TiMn2 [No. 194], (10-11) slab, top layer a half-occupied layer of Mn, then TiMn by DFT-r2SCAN => perpendicular relaxation of the outermost manganese atoms away from the slab's central plane 0.11 Å